Within PBEsol on HSE06 geometries, B on Si's site next to interstitial F in α-quartz SiO2 (P3221) (charge -1, spin 1/2, about C1 symmetry, nucleus: O with 2 Si at 1.66 to 1.84 Å, part of the defect and with the most spin) (remark: the sign means little, as η is near 1) is found to have a quadrupole coupling eQVzz/h of ¹⁷O of -7.19 MHz.

Within r²SCAN on HSE06 geometries, Pt on Ga's site in InGaZnO4 (P2/m) (Ga and Zn ordered in rows, charge +2, spin 1/2, about C1 symmetry, nucleus: O with 1 Pt at 1.85 Å and 2 Zn at 2.10 to 2.13 Å, 1.85 Å from the atom with the most spin) is found to have a quadrupole coupling eQVzz/h of ¹⁷O of -11.6 MHz and a net spin on the atom (in its Voronoi cell) of 0.183 electrons.

Within r²SCAN on HSE06 geometries, Ta(Hf) in monoclinic hafnia (#14) (charge -1, spin 1, about C1 symmetry, nucleus: O with 3 Hf at 2.12 to 2.24 Å and 1 Ta at 2.21 Å, 2.21 Å from the atom with the most spin) is found to have a quadrupole coupling eQVzz/h of ¹⁷O of -1.09 MHz and a net spin on the atom (in its Voronoi cell) of 0.071 electrons.

C on Al's site next to a vacancy of Al in alpha-Al2O3 (R-3c) (charge +3, spin 5/2, about C1 symmetry, nucleus: O with 3 Al at 1.86 to 1.94 Å, 4.12 Å from the atom with the most spin, mean of 2 alike) was studied in r²SCAN on HSE06 geometries, where its quadrupole coupling eQVzz/h of ¹⁷O equals -11.1 MHz and its net spin on the atom (in its Voronoi cell) equals 0.686 electrons.

Cu on Zr's site in monoclinic ZrO2 (P21/c) (charge +1, spin 1, about C1 symmetry, nucleus: O with 2 Zr at 2.07 to 2.10 Å and 1 O at 2.30 Å, 2.72 Å from the atom with the most spin) was studied in r²SCAN on HSE06 geometries (remark: a lower, rearranged state exists), where its quadrupole coupling eQVzz/h of ¹⁷O equals -11.2 MHz and its net spin on the atom (in its Voronoi cell) equals 0.702 electrons.

A nearest-neighbor N(O)–V(O) pair in ZnO (zinc oxide) (charge 0, spin 1/2, about Cs symmetry, nucleus: O with 4 Zn at 1.94 to 1.99 Å, 1.94 Å from the atom with the most spin, mean of 2 alike, the lower in isotropic coupling's size of 2 such) was studied in r²SCAN on HSE06 geometries (remark: this charge is never the stable one), where its quadrupole coupling eQVzz/h of ¹⁷O equals -0.89 MHz and its net spin on the atom (in its Voronoi cell) equals 0.022 electrons.

Within r²SCAN on HSE06 geometries, a vacancy of O in β-Ga2O3 (C2/m) (charge +1, spin 1/2, on the O site with 3 Ga at a mean 1.91 Å, about Cs symmetry, nucleus: O with 3 Ga at 1.84 to 1.96 Å, 3.55 Å from the atom with the most spin, mean of 2 alike) (remark: this charge is never the stable one) is found to have a quadrupole coupling eQVzz/h of ¹⁷O of 5.59 MHz and a net spin on the atom (in its Voronoi cell) of 0.014 electrons.

Within HSE06, F(O) in zircon-type hafnium silicate (charge 0, spin 1/2, about Cs symmetry, nucleus: O with 1 Si at 1.61 Å and 2 Hf at 2.17 Å, 1.61 Å from the atom with the most spin) (remark: this charge is never the stable one; the sign means little, as η is near 1) is found to have a quadrupole coupling eQVzz/h of ¹⁷O of 2.73 MHz and a field-gradient asymmetry η of 0.94.

V(O) in rutile titanium dioxide (charge 0, spin 1, about C1 symmetry, nucleus: O with 3 Ti at 1.87 to 2.03 Å, 2.03 Å from the atom with the most spin, the lower in isotropic coupling's size of 2 such) was studied in r²SCAN on HSE06 geometries (remark: the sign means little, as η is near 1), where its quadrupole coupling eQVzz/h of ¹⁷O equals -1.19 MHz.